Computed values

Formula	Symmetry	Case	Functional	Remark	Result
hexagonal SiC	P63mc	Si primary knock-on atom (PKA), 4H structure, one of the nonequivalent lattice sites, 4-fold coordinated by C, 192-atom simulation cell, T = 0 K, initial velocity along [1 -0.61 -0.39 0.7] at 33° to a nearest-neighbor direction, aimed 0.7 Å wide of the Si atom 3.0 Å ahead	r2SCAN molecular dynamics	-	greatest distance of the primary recoil atom from its original site for an initial kinetic energy of 11.9 eV 1.23 Å; greatest distance of the primary recoil atom from its original site for an initial kinetic energy of 14.3 eV 1.40 Å; greatest distance of the primary recoil atom from its original site for an initial kinetic energy of 17.2 eV 1.59 Å; greatest distance of the primary recoil atom from its original site for an initial kinetic energy of 20.6 eV 1.78 Å; greatest distance of the primary recoil atom from its original site for an initial kinetic energy of 24.8 eV 1.94 Å; greatest distance of the primary recoil atom from its original site for an initial kinetic energy of 29.7 eV 2.09 Å
hafnium oxide (HfO2)	-	Hf primary knock-on atom (PKA), monoclinic baddeleyite, a < b < c, β = 99°, bonded to 7 O, 192-atom supercell at 0 K, recoil along [0.39 -0.19 -1], 57° from pointing at a bonded neighbour, impact parameter 1.2 Å to the O atom 3.5 Å ahead	r2SCAN molecular dynamics	may be off, as a trajectory didn't conserve energy well	greatest distance of the primary recoil atom from its original site for an initial kinetic energy of 42.8 eV 3.98 Å
hexagonal gallium nitride (GaN)	P63mc	Ga primary knock-on atom (PKA), wurtzite, PKA bonded to 4 N, 192-atom supercell at 0 K, recoil direction [-0.73 1 -0.27 -0.28], 43° from the direction to a bonded neighbor, impact parameter 1.0 Å with the N atom 3.6 Å ahead	r2SCAN molecular dynamics	-	greatest distance of the primary recoil atom from its original site for an initial kinetic energy of 35.7 eV 3.06 Å; greatest distance of the primary recoil atom from its original site for an initial kinetic energy of 42.8 eV 3.25 Å; greatest distance of the primary recoil atom from its original site for an initial kinetic energy of 51.4 eV 3.57 Å; greatest distance of the primary recoil atom from its original site for an initial kinetic energy of 56.3 eV 3.97 Å; greatest distance of the primary recoil atom from its original site for an initial kinetic energy of 61.6 eV 4.86 Å
GaP	F-43m	recoiling Ga atom, bonded to 4 P, 144-atom cell at 0 K, kicked along [1 1 0.17], 28° from pointing at a bonded neighbour, on a line that passes 0.5 Å from the Ga atom 3.8 Å ahead	r2SCAN molecular dynamics	-	greatest distance of the primary recoil atom from its original site for an initial kinetic energy of 20.6 eV 2.95 Å; greatest distance of the primary recoil atom from its original site for an initial kinetic energy of 24.8 eV 3.39 Å; greatest distance of the primary recoil atom from its original site for an initial kinetic energy of 29.7 eV 3.95 Å; greatest distance of the primary recoil atom from its original site for an initial kinetic energy of 32.6 eV 4.34 Å; greatest distance of the primary recoil atom from its original site for an initial kinetic energy of 35.7 eV 4.58 Å
AlAs	F-43m	recoiling Al atom, bonded to 4 As, 144-atom cell at 0 K, kicked about 3° off [110], 38° from pointing at a bonded neighbour, on a line that passes 0.2 Å from the Al atom 4.0 Å ahead	r2SCAN molecular dynamics	-	greatest distance of the primary recoil atom from its original site for an initial kinetic energy of 6.91 eV 2.51 Å; greatest distance of the primary recoil atom from its original site for an initial kinetic energy of 8.29 eV 2.80 Å; greatest distance of the primary recoil atom from its original site for an initial kinetic energy of 9.95 eV 3.17 Å; greatest distance of the primary recoil atom from its original site for an initial kinetic energy of 10.9 eV 3.50 Å; greatest distance of the primary recoil atom from its original site for an initial kinetic energy of 11.9 eV 5.10 Å
indium gallium zinc oxide (InGaZnO4)	-	O primary knock-on atom (PKA), layered, Ga/Zn-ordered structure, axes b < a < c, bonded to 2 Ga and 2 Zn, 182-atom cell at 0 K, kicked about 3° off [010], 33° from pointing at a bonded neighbour, on a line that passes 0.2 Å from the O atom 3.3 Å ahead	r2SCAN molecular dynamics	-	greatest distance of the primary recoil atom from its original site for an initial kinetic energy of 11.9 eV 2.15 Å; greatest distance of the primary recoil atom from its original site for an initial kinetic energy of 14.3 eV 2.41 Å; greatest distance of the primary recoil atom from its original site for an initial kinetic energy of 15.7 eV 2.55 Å
InP	F-43m	recoiling In atom, bonded to 4 P, 144-atom cell at 0 K, kicked along [-1 -0.72 0.65], 11° from pointing at a bonded neighbour, on a line that passes 0.5 Å from the P atom 2.5 Å ahead	r2SCAN molecular dynamics	-	greatest distance of the primary recoil atom from its original site for an initial kinetic energy of 6.91 eV 1.72 Å; greatest distance of the primary recoil atom from its original site for an initial kinetic energy of 8.29 eV 1.99 Å; greatest distance of the primary recoil atom from its original site for an initial kinetic energy of 9.95 eV 2.35 Å; greatest distance of the primary recoil atom from its original site for an initial kinetic energy of 11.9 eV 2.93 Å; greatest distance of the primary recoil atom from its original site for an initial kinetic energy of 14.3 eV 3.39 Å; greatest distance of the primary recoil atom from its original site for an initial kinetic energy of 15.7 eV 3.56 Å